Computed values

monoclinic ZrO2 in P21/c, interstitial C, charge +1, spin 1/2, about C1 symmetry, nucleus: Zr with 7 O at 2.04 to 2.26 Å, 3.02 Å from the atom with the most spin by DD-PBE0 on HSE06 geometries (remark: this charge is never the stable one; the isotropic part is numerically unsure by about 3 MHz; the isotropic part lacks core polarization) → isotropic hyperfine parameter a for zirconium-91 -19.8 MHz
HfZrO4 in Pc, Ga on Hf's site, polar orthorhombic phase, Hf and Zr in alternate (001) planes, charge +1, spin 1, about C1 symmetry, nucleus: Zr with 7 O at 2.02 to 2.35 Å, 2.35 Å from the atom with the most spin by r2SCAN on HSE06 geometries (remark: a lower, rearranged state exists; the isotropic part is numerically unsure by about 3 MHz; the isotropic part lacks core polarization; in a test radical the isotropic part was over 25% off the all-electron value) → isotropic hyperfine parameter a for zirconium-91 4.43 MHz